DFT results

According to OFR2, the (010) surface plane of orthorhombic Mg₂CuNiGe₂ (space group Ibam) (12.3 Å film) has a density of states within about 0.2 eV of the Fermi energy of 0.554 states/eV per atom. According to WC, Nb2CrRu (space group P4/mmm) has a density of states within about 0.2 eV of the Fermi energy of 0.469 states/eV per atom and an average Fermi velocity of 3.668 10⁵ m/s. According to r2SCAN+D3(BJ), the (100) surface plane of monoclinic Pd₄AgSn (space group C2/m) (8.4 Å film) has a density of states within about 0.2 eV of the Fermi energy of 0.418 states/eV per atom. According to r2SCAN+SOC, the (100) surface plane of tetragonal ZrTiSn (space group P4/nmm) (9.9 Å film) has a density of states within about 0.2 eV of the Fermi energy of 1.241 states/eV per atom. At the DFT-r2SCAN level, the (010) surface plane of monoclinic Ba₃TcO₆ (space group C2/m) (12.0 Å film) shows a density of states within about 0.2 eV of the Fermi energy of 0.811 states/eV per atom. At the DFT-r2SCAN level, the (010) surface plane of monoclinic NiAgSe₃ (space group C2/m) (17.3 Å film) shows a density of states within about 0.2 eV of the Fermi energy of 0.578 states/eV per atom. According to DFT-PBEsol, the (11-20) surface plane of rhombohedral BaCa₂Zn₂Ga₂ (space group R-3m) (9.1 Å film) has a density of states within about 0.2 eV of the Fermi energy of 0.575 states/eV per atom. According to MS-B86bl, the (101) surface of NbIr (space group P4/mmm) (6.9 Å film) (remark: doubtful: the cells may differ in a second way, such as a distortion that only some of them made, so their differences needn't come from the stated change) has a density of states within about 0.2 eV of the Fermi energy of 0.993 states/eV per atom. According to DFT-r2SCAN, orthorhombic GaAl₂PAs₂ (space group Immm) has a density of states within about 0.2 eV of the Fermi energy of 0.377 states/eV per atom. According to DFT-HSE06, rhombohedral chromium gallium carbide (space group R3m) has a density of states within about 0.2 eV of the Fermi energy of 0.280 states/eV per atom and an average Fermi velocity of 4.482 10⁵ m/s. According to DFT-HSE06, monoclinic Pd₂Au₂AgCu₂ (space group C2/m) has a density of states within about 0.2 eV of the Fermi energy of 0.224 states/eV per atom. According to DFT-PBEsol, the (10-10) surface plane of hexagonal Zr₆PdTe₂ (space group P-62m) (6.7 Å film) has a density of states within about 0.2 eV of the Fermi energy of 1.543 states/eV per atom. At the DFT-r2SCAN level, the (11-20) surface plane of rhombohedral Rh₂Co₅Ni (space group R3m) (3.8 Å film) shows a density of states within about 0.2 eV of the Fermi energy of 1.063 states/eV per atom, a spin polarization near E_F of -54.88 % and a highest spin moment of any atom of 2.171 μ_B. At the DFT-r2SCAN level, a (11-20) film of VTlF2 (about 10 Å thick (on the ordered crystal's own axes), with In for the outermost Tl) shows a density of states within about 0.2 eV of the Fermi energy of 0.178 states/eV per atom, a spin polarization near E_F of 22.70 % and a highest spin moment of any atom of 2.430 μ_B. At the TASK level, the (110) surface of ZrAu2Ga (space group Fm-3m) (7.0 Å film) (remark: doubtful) shows a density of states within about 0.2 eV of the Fermi energy of 0.549 states/eV per atom. At the DFT (LDA) level, rhombohedral Pd₃Se₂ (space group R32) shows a density of states within about 0.2 eV of the Fermi energy of 0.352 states/eV per atom.